Gd1 Sn1 Te1 [P4/nmm, tetragonal] by r2SCAN+rVV10 => mean atomic volume 28.3 A^3/atom